First-principles data

clean (0001) surface of ruthenium, reaction Ru(tmm)(CO)3 → C7H5O3Ru* + H* (by C-H scission; Ru(tmm)(CO)3 = tricarbonyl(trimethylenemethane)ruthenium) at a full inhibitor layer of butyltrihydroxysilane (bound by Si(nBu)(OH)3 → SiC4H11O3* + ½ H2; 5.1 per nm²), less one molecule per cell,, at a gas pressure of 10 Pa, in a 1.57 nm² simulation cell
functional: transition-state theory on optB88-vdW//r2SCAN+rVV10
remark: not checked against measurements; an unconfirmed saddle; assumes that the H is carried off; the reference layer relaxed to a lower form; with estimated vibrations
log10(net TOF / s⁻¹) at 150 °C, without competing reactions: -12.3
log10(net TOF / s⁻¹) at 250 °C, without competing reactions: -10.2
log10(net TOF / s⁻¹) at 350 °C, without competing reactions: -8.7

bare Cu(111), reaction [C2H2N3]* + Ru(tmm)(CO)3 → [C2H2N3]Ru(tmm)(CO)2* + CO (Ru(tmm)(CO)3 = tricarbonyl(trimethylenemethane)ruthenium) at a full inhibitor layer of 1,2,4-triazole (bound by triazole → C2H2N3* + ½ H2; 5.4 per nm²), less one molecule per cell,, 1.48 nm² cell, gas at 10 Pa
functional: transition-state theory on rev-vdW-DF2//r2SCAN+rVV10
remark: not checked against measurements; a spectator ligand has slipped on or left its metal; an unconfirmed saddle; its electronic state is in doubt; the top may be a constrained point on the way into the layer; with estimated vibrations
log10(net TOF / s⁻¹) at 150 °C, without competing reactions: -13.1
log10(net TOF / s⁻¹) at 250 °C, without competing reactions: -10.8
log10(net TOF / s⁻¹) at 350 °C, without competing reactions: -9.2

methylated amorphous SiO2 with 2.8 Si-CH3/nm² and 1.4 OH/nm² (model of SiOCH), reaction Co(CO)3(NO) → Co(CO)2(NO)* + CO at a full inhibitor layer of (dimethylamino)trimethylsilane (bound by SiMe3(NMe2) + H* → SiC3H9* + C2H7N; 0.7 per nm²), at a gas pressure of 10 Pa, in a 1.45 nm² simulation cell
functional: transition-state theory on ωB97M-V//r2SCAN+rVV10
remark: not checked against measurements; from a constrained structure, not a true saddle; its electronic state is in doubt; one patch of a glass that a learned potential made; the slab may have a lower form; with estimated vibrations
log10(net TOF / s⁻¹) at 150 °C, without competing reactions: -6.1
log10(net TOF / s⁻¹) at 250 °C, without competing reactions: -4.9
log10(net TOF / s⁻¹) at 350 °C, without competing reactions: -4.0

bare TiN(100) surface, reaction [C4H11Si]* + Ru(tmm)(CO)3 → [C4H11Si]Ru(tmm)(CO)2* + CO (Ru(tmm)(CO)3 = tricarbonyl(trimethylenemethane)ruthenium) at a full inhibitor layer of butylsilane (bound by SiH3(nBu) → SiC4H11* + ½ H2; 5.6 per nm²), less one molecule per cell,, at a gas pressure of 10 Pa, in a 1.78 nm² simulation cell
functional: transition-state theory on rev-vdW-DF2//r2SCAN+rVV10
remark: not checked against measurements; from a constrained structure, not a true saddle; the final products' energy is unknown; with estimated vibrations
log10(net TOF / s⁻¹) at 150 °C, without competing reactions: -53.5
log10(net TOF / s⁻¹) at 250 °C, without competing reactions: -43.8
log10(net TOF / s⁻¹) at 350 °C, without competing reactions: -37.1

clean (111) surface of platinum, reaction HfCl4 → HfCl3* + Cl* at a full inhibitor layer of butylphosphonic acid (bound by BuPO3H2 → PC4H10O3* + ½ H2; 4.8 per nm²), at a gas pressure of 10 Pa, in a 1.67 nm² simulation cell
functional: transition-state theory on optB88-vdW//r2SCAN+rVV10
remark: not checked against measurements; from a constrained structure, not a true saddle; the final products' energy is unknown; the inhibitors move aside, over an unknown barrier; with estimated vibrations
log10(net TOF / s⁻¹) at 150 °C, without competing reactions: -20.3
log10(net TOF / s⁻¹) at 250 °C, without competing reactions: -16.5
log10(net TOF / s⁻¹) at 350 °C, without competing reactions: -13.9

bare W(110), reaction Al(iBu)3 → Al(iBu)2* + iBu* (Al(iBu)3 = triisobutylaluminium) at a full inhibitor layer of (dimethylamino)trimethylsilane (bound by SiMe3(NMe2) → SiC5H14N* + ½ H2; 2.0 per nm²), less one molecule per cell,, 1.48 nm² cell, gas at 10 Pa
functional: transition-state theory on optB88-vdW//r2SCAN+rVV10
remark: not checked against measurements; from a constrained structure, not a true saddle; the product can fall back, so it assumes a further step that takes 1 s; with estimated vibrations
log10(net TOF / s⁻¹) at 150 °C, without competing reactions: 0.3
log10(net TOF / s⁻¹) at 250 °C, without competing reactions: 0.3
log10(net TOF / s⁻¹) at 350 °C, without competing reactions: -0.4

amorphous HfO2 with 6.7 OH per nm², reaction [C3H7O]* + Hf(NMe2)4 → NMe2* + [C3H7O]Hf(NMe2)3 (Hf(NMe2)4 = tetrakis(dimethylamido)hafnium) at a full inhibitor layer of isopropanol (bound by iPrOH + OH* → C3H7O* + H2O; 5.0 per nm²), 1.19 nm² cell, gas at 10 Pa
functional: transition-state theory on r2SCAN+rVV10
remark: not checked against measurements; from a constrained structure, not a true saddle; one patch of a glass that a learned potential made; the separated products may be too high; the top may be a constrained point on the way into the layer; with estimated vibrations
log10(net TOF / s⁻¹) at 150 °C, without competing reactions: -30.7
log10(net TOF / s⁻¹) at 250 °C, without competing reactions: -26.3
log10(net TOF / s⁻¹) at 350 °C, without competing reactions: -23.3

pristine NiSi(010) in the Pnma setting, where b is the smallest lattice parameter, reaction Hf(NEtMe)4 → C12H31HfN4* + H* (by C-H scission; Hf(NEtMe)4 = tetrakis(ethylmethylamido)hafnium), at a gas pressure of 10 Pa, in a 2.26 nm² simulation cell
functional: transition-state theory on optB88-vdW//r2SCAN+rVV10
remark: r2SCAN+rVV10 missed its lab check on sticking probabilities; assumes that the H is carried off; the slab has a lower form; with estimated vibrations
log10(net TOF / s⁻¹) at 150 °C, without competing reactions: 0.6
log10(net TOF / s⁻¹) at 250 °C, without competing reactions: 3.0
log10(net TOF / s⁻¹) at 350 °C, without competing reactions: 2.6
log10(net TOF / s⁻¹) at 450 °C, without competing reactions: 1.1

wurtzite CoO(0001) with 5.7 bridging OH per nm² (a model of cobalt's native oxide), reaction [C2H5O]* + Ru(tmm)(CO)3 → [C2H5O]Ru(tmm)(CO)2* + CO (Ru(tmm)(CO)3 = tricarbonyl(trimethylenemethane)ruthenium) at a full inhibitor layer of ethanol (bound by EtOH + OH* → C2H5O* + H2O; 5.7 per nm²), 1.40 nm² cell, gas at 10 Pa
functional: transition-state theory on rev-vdW-DF2//r2SCAN+rVV10
remark: not checked against measurements; from a constrained structure, not a true saddle; the final products' energy is unknown; this method nearly closes the oxide's gap; with estimated vibrations
log10(net TOF / s⁻¹) at 150 °C, without competing reactions: -52.1
log10(net TOF / s⁻¹) at 250 °C, without competing reactions: -42.3
log10(net TOF / s⁻¹) at 350 °C, without competing reactions: -35.6